Computed values

Compound & Symmetry & Functional & Result \\
\hline
ZnAgPS$_4$ & Pna2$_1$ & r²SCAN & principal component of the electric field gradient at the phosphorus site 0.34 ×10²¹ V/m²; phosphorus electric field gradient (EFG) asymmetry parameter 0.83 \\
Al$_8$CoFe$_2$ & C2/m & r²SCAN & principal component of the electric field gradient at the iron site 3.78 ×10²¹ V/m²; iron electric field gradient (EFG) asymmetry parameter 0.44; principal component of the electric field gradient at the cobalt site 4.94 ×10²¹ V/m²; cobalt electric field gradient (EFG) asymmetry parameter 0.55; magnitude of the Co quadrupole coupling constant 50.2 MHz; max. NQR freq. (Co) 10.4 MHz \\